Calculated properties

According to r²SCAN, the (110) face of MoW2Nb3 (No. 99) (9.0 Å thick film) has a DOS near EF (about ±0.2 eV) of 0.828 states/eV per atom.

At the r²SCAN level, the (11-20) face of SnGe3C2 (No. 156) (7.2 Å thick film) shows a DOS near EF (about ±0.2 eV) of 0.280 states/eV per atom.